Computed values

r2SCAN+rVV10 run on triclinic C₁₆H₂₀MnN₈O₆ (P1̄) finished: calculated Eg^dir = 0.69 eV